Simulation summary

crystal; symmetry; case; functional; remark; result
hexagonal As2 Pt1 Ti6; P-62m, no. 189; -; PET-OMat-S (machine-learned potential); -; volume 17 Å³ per atom
orthorhombic Cs1 I5 Mg1 Rb2; Immm, no. 71; -; r2SCAN; -; electron effective mass 0.43 electron masses
NaTaOCl4; C2; -0.8% biaxial strain in the (100) plane; rVV10; -; calculated smallest direct gap 2.708 eV
ZnSiN2; R3m; at 10 GPa; TASK; -; calculated smallest direct gap 2.041 eV
rhombohedral C1 Si9; R3m, no. 160; -; LDA; -; density of states within about 0.2 eV of the Fermi level 0.044 states/eV per atom
Ga4Al2AsP5; Cm; -; HISS; doubtful: it includes the strain energy of another functional's geometry; energy of mixing from Ga2AlP3 and Ga2AlAs3 in the Cmc21 structure 6.094 meV/atom
hcp Au; P6_3/mmc, no. 194; -; EAM (force field); without LO-TO splitting; highest zone-center phonon 117 cm⁻¹
La4AuGa; P4/mmm; -; PBEsol; -; bulk modulus 32 GPa
tetragonal In2 K1 Li1 Se4; I-4, no. 82; -; HLE16; -; calculated smallest direct gap 2.189 eV
rhombohedral Cu2 La1 Ni1; R-3m, no. 166; -; PBEsol+DMFT; -; "largest lasting moment of a d shell in the paramagnet 0.145 μB; largest instantaneous moment of a d shell 0.985 μB; mass enhancement of the quasiparticles 1.289"
epsilon-Co3N; -; -; PBEsol+SOC; -; magnetic moment 0.7 μB per atom
TiNbMoZn; P4mm; -3% uniaxial strain along [001], other dimensions held; HSE06; -; "density of states within about 0.2 eV of the Fermi level 0.608 states/eV per atom; mean Fermi velocity 3.683 10⁵ m/s; energy relative to the unstrained cell 10.20 meV/atom; uniaxial stress, positive in tension -7.372 GPa"